Computed values

Co₄La₃P₄ [Immm] by DFT-r2SCAN → largest spin moment within a sphere 0.96 μB
Ga₃Rh₂Ru [P3̄m1] by DFT-r2SCAN → electrons per atom (filled shells, Ga 4p) 2.0, band centre from the Fermi level (filled shells, Ga 4p) -4.53 eV